First-principles data

* gas-phase dissociative electron attachment e⁻ + SeCl(NHtBu) → Se(NHtBu) + Cl⁻: CCSD(T)//ωB97X-D3(BJ) (remark: not checked against measurements) 0 K thermochemical limit for the reaction -0.99 eV
* dissociative attachment of a free electron to ZrF4(CO) (gas phase, products ZrF3(CO)⁻ and F): CCSD(T)//ωB97X-D3(BJ) (remark: not checked against measurements) 0 K thermochemical limit for the reaction 5.01 eV
* the gas-phase dissociative electron attachment e⁻ + BH(tBu)2 → BH(tBu) + tBu⁻: ωB97M-V//ωB97X-D3(BJ) (remark: not checked against measurements) 0 K thermochemical limit for the reaction 4.17 eV
* gas-phase dissociative electron attachment e⁻ + Ti(CH2Ph)Cl3 → Ti(CH2Ph)Cl2 + Cl⁻: B2GP-PLYP-D3(BJ)//ωB97X-D3(BJ) (remark: not checked against measurements) 0 K thermochemical limit for the reaction 0.50 eV
* gas-phase dissociative electron attachment e⁻ + SeMePh → SeMe⁻ + Ph: ωB97M-V//ωB97X-D3(BJ) (remark: not checked against measurements) 0 K thermochemical limit for the reaction 1.45 eV
* gas-phase ion-pair formation e⁻ + TiCl3(dmae) → TiCl3⁻ + dmae⁺ (rearranged) + e⁻, dmae: 2-dimethylaminoethoxo: B2GP-PLYP-D3(BJ)//ωB97X-D3(BJ) (remark: not checked against measurements) 0 K thermochemical limit for the reaction 7.35 eV
* gas-phase dissociative ionization e⁻ + PdCl2(cod) → PdCl(cod) + Cl⁺ + 2 e⁻, cod: 1,5-cyclooctadiene: B2GP-PLYP-D3(BJ)//ωB97X-D3(BJ) (remark: not checked against measurements) 0 K thermochemical limit for the reaction 15.91 eV
* gas-phase dissociative electron attachment e⁻ + ZrCp(OH)2 → Zr(OH)2 + Cp⁻: CCSD(T)//ωB97X-D3(BJ) (remark: not checked against measurements; a ground state's spin is unsure) 0 K thermochemical limit for the reaction 2.91 eV
* gas-phase ion-pair formation e⁻ + NbF5(PMe3) → NbF5⁻ + PMe3⁺ + e⁻: PBE0-D3(BJ)//ωB97X-D3(BJ) (remark: not checked against measurements) 0 K thermochemical limit for the reaction 6.95 eV
* the gas-phase dissociative electron attachment e⁻ + LaEt2(NH2) → LaEt(NH2) + C2H5⁻: B2GP-PLYP-D3(BJ)//ωB97X-D3(BJ) (remark: not checked against measurements) 0 K thermochemical limit for the reaction 2.90 eV
* gas-phase dissociative ionization e⁻ + TiF4(NCMe) → TiF3(NCMe)⁺ + F + 2 e⁻, NCMe: acetonitrile: CCSD(T)//ωB97X-D3(BJ) (remark: not checked against measurements; some of this molecule's thresholds have a large triples correction) 0 K thermochemical limit for the reaction 12.31 eV
* dissociative electron attachment to gas-phase Mn(NH2)(CO)3 forming NH2⁻ and Mn(CO)3: r2SCAN-D4//ωB97X-D3(BJ) (remark: not checked against measurements; the double hybrid and the other functionals disagree) 0 K thermochemical limit for the reaction 2.90 eV
* dissociative electron attachment to gas-phase Fe(CO)4(PF3) forming PF3⁻ and Fe(CO)4: r2SCAN-D4//ωB97X-D3(BJ) (remark: not checked against measurements; the double hybrid and the other functionals disagree; a ground state's spin is unsure) 0 K thermochemical limit for the reaction 1.94 eV
* electron-induced dipolar dissociation of gaseous Sn(O2CH)2 into Sn(O2CH)⁺ and O2CH⁻: CCSD(T)//ωB97X-D3(BJ) (remark: not checked against measurements) 0 K thermochemical limit for the reaction 7.72 eV
* gas-phase dissociative ionization e⁻ + Zr(SiMe3)(OMe)3 → Zr(OMe)3 + SiMe3⁺ + 2 e⁻: B2GP-PLYP-D3(BJ)//ωB97X-D3(BJ) (remark: not checked against measurements) 0 K thermochemical limit for the reaction 8.77 eV
* gas-phase dissociative ionization e⁻ + MnCp(CO)(SMe2) → Mn(CO)(SMe2) + Cp⁺ + 2 e⁻: r2SCAN-D4//ωB97X-D3(BJ) (remark: not checked against measurements) 0 K thermochemical limit for the reaction 11.89 eV
* gas-phase dissociative ionization e⁻ + Nb(O)H(OiPr)2 → NbH(OiPr)2 + O⁺ + 2 e⁻: r2SCAN-D4//ωB97X-D3(BJ) (remark: not checked against measurements) 0 K thermochemical limit for the reaction 21.45 eV
* gas-phase dissociative ionization e⁻ + Ni(OH)(hfac) → Ni(hfac)⁺ + OH + 2 e⁻, hfac: hexafluoroacetylacetonato: PBE0-D3(BJ)//ωB97X-D3(BJ) (remark: not checked against measurements) 0 K thermochemical limit for the reaction 11.60 eV
* the gas-phase dissociative ionization e⁻ + CuCp(OH) → Cu(OH) + Cp⁺ + 2 e⁻: CCSD(T)//ωB97X-D3(BJ) (remark: not checked against measurements) 0 K thermochemical limit for the reaction 10.65 eV
* gas-phase dissociative electron attachment e⁻ + CrCpF → CrF⁻ + Cp: CCSD(T)//ωB97X-D3(BJ) (remark: not checked against measurements) 0 K thermochemical limit for the reaction 2.46 eV
* the gas-phase dissociative ionization e⁻ + LaPhCl2 → LaPhCl + Cl⁺ + 2 e⁻: ωB97M-V//ωB97X-D3(BJ) (remark: not checked against measurements) 0 K thermochemical limit for the reaction 18.41 eV
* the gas-phase dissociative ionization e⁻ + Mg(OH)(hfac) → Mg(OH) + hfac⁺ (rearranged) + 2 e⁻, hfac: hexafluoroacetylacetonato: r2SCAN-D4//ωB97X-D3(BJ) (remark: not checked against measurements) 0 K thermochemical limit for the reaction 15.34 eV
* gas-phase dissociative ionization e⁻ + ZnMe(SiMe3) → Zn(SiMe3)⁺ + CH3 + 2 e⁻: CCSD(T)//ωB97X-D3(BJ) (remark: not checked against measurements) 0 K thermochemical limit for the reaction 9.00 eV
* gas-phase dissociative ionization e⁻ + Al(OH)(Me-amd)2 → Al(OH)(Me-amd)⁺ + Me-amd + 2 e⁻, Me-amd: N,N'-dimethylacetamidinato: B2GP-PLYP-D3(BJ)//ωB97X-D3(BJ) (remark: not checked against measurements) 0 K thermochemical limit for the reaction 9.96 eV
* gas-phase ion-pair formation e⁻ + NbF5(NMe3) → NbF5⁻ + NMe3⁺ + e⁻: PBE0-D3(BJ)//ωB97X-D3(BJ) (remark: not checked against measurements) 0 K thermochemical limit for the reaction 6.96 eV
* gas-phase dissociative electron attachment e⁻ + S(OH)(OtBu) → S(OH) + OtBu⁻: B2GP-PLYP-D3(BJ)//ωB97X-D3(BJ) (remark: not checked against measurements) 0 K thermochemical limit for the reaction 0.96 eV
* gas-phase ion-pair formation e⁻ + ScCl3(NMe3) → ScCl3⁻ + NMe3⁺ + e⁻: ωB97M-V//ωB97X-D3(BJ) (remark: not checked against measurements) 0 K thermochemical limit for the reaction 7.65 eV
* gas-phase dissociative ionization e⁻ + Co(NH2)(cod) → Co(cod) + NH2⁺ + 2 e⁻, cod: 1,5-cyclooctadiene: B2GP-PLYP-D3(BJ)//ωB97X-D3(BJ) (remark: not checked against measurements; spin-contaminated) 0 K thermochemical limit for the reaction 14.26 eV
* gas-phase dissociative ionization e⁻ + Se(NHMe)(NEtMe) → Se(NEtMe) + NHMe⁺ (rearranged) + 2 e⁻: B2GP-PLYP-D3(BJ)//ωB97X-D3(BJ) (remark: not checked against measurements) 0 K thermochemical limit for the reaction 7.91 eV
* the gas-phase dissociative ionization e⁻ + CoFCl(tmeda) → CoCl(tmeda)⁺ + F + 2 e⁻, tmeda: tetramethylethylenediamine: PBE0-D3(BJ)//ωB97X-D3(BJ) (remark: not checked against measurements) 0 K thermochemical limit for the reaction 10.47 eV
* the gas-phase dissociative electron attachment e⁻ + Ir(iPr-amd)(C2H4) → Ir(iPr-amd)⁻ (rearranged) + C2H4, iPr-amd: N,N'-diisopropylacetamidinato: PBE0-D3(BJ)//ωB97X-D3(BJ) (remark: not checked against measurements; includes a large, rough spin-orbit shift; a ground state's spin is unsure) 0 K thermochemical limit for the reaction 1.97 eV
* gas-phase dissociative ionization e⁻ + AlH(NMe2) → AlH + NMe2⁺ (rearranged) + 2 e⁻: B2GP-PLYP-D3(BJ)//ωB97X-D3(BJ) (remark: not checked against measurements) 0 K thermochemical limit for the reaction 8.29 eV